Calculated properties

## dried amorphous SiO2 surface exposing strained Si sites (free OH density 1.4 nm⁻²), reaction SiH3Me → SiCH5* + H* (SiH3Me = methylsilane), 10 Pa gas pressure, 1.45 nm² cell
transition-state theory on rev-vdW-DF2//r2SCAN+rVV10 results
remark: this method missed its lab check on sticking probabilities; one patch of a glass that a learned potential made; the product can fall back, so it assumes a further step that takes 1 s; the slab has a lower form; with estimated vibrations
log10 of net reaction events per site per second at 150 °C, disregarding competing reactions: -0.7
log10 of net reaction events per site per second at 250 °C, disregarding competing reactions: -0.7
log10 of net reaction events per site per second at 350 °C, disregarding competing reactions: -2.4
log10 of net reaction events per site per second at 450 °C, disregarding competing reactions: -3.8